Calculated properties

rev-vdW-DF2 predicts that WReS₄ (P-6m2) has a density of states within about 0.2 eV of the Fermi energy of 0.628 states/eV per atom.
PBEsol predicts that Zr₃V₃C₄ (P3m1) has a spin polarisation near the Fermi level of 23.35 % and a largest local magnetic moment (spin contribution) of 0.818 Bohr magnetons.